DFT results

When a 2-atom Cu cluster on monolayer MoS2 (unreacted with the surface) is calculated with DFT-PBEsol (remark: the same calculation in r2SCAN+rVV10 missed its lab check), the energy of the heaped or upright form less the flat-lying form is 0.08 eV. When 6-atom Sb cluster supported on α-cristobalite SiO$_2$(101) with a single-silanol density of 4.9 nm⁻² (not reacted with the substrate) is calculated with DFT-PBEsol (remark: the same calculation in r2SCAN+rVV10 missed its lab check; the flat form isn't level), the energy of the heaped or upright form less the flat-lying form is -2.00 eV. When the TiN(100)-supported Al_4 cluster (bare support) (not reacted with the substrate) is calculated with RPBE (remark: the same calculation in r2SCAN+rVV10 missed its lab check), the energy of the heaped or upright form less the flat-lying form is 1.16 eV. We ran rev-vdW-DF2 on a 2-atom Cu cluster on bare Si(100), with buckled dimers (p(2×2)) (unreacted with the surface) (remark: the same calculation in r2SCAN+rVV10 missed its lab check; may include a change of the surface itself; an atom lies within the surface) and found that its energy of the heaped or upright form less the flat-lying form is 0.38 eV.